Computed values

With PBE, we obtain for a (211)-oriented surface of CsCl-type LaTe a work function of 2.81 eV.
Calculations on a (10-12)-oriented surface of BaCuP [#194] with r2SCAN yield a work function of 2.60 eV.
With r²SCAN+rVV10, we obtain for a (001)-oriented surface of Li2HfZrSb2 [#115] a work function of 3.38 eV.
Calculations on a (10-12)-oriented surface of BaPdP [#194] with r2SCAN yield a work function of 3.25 eV.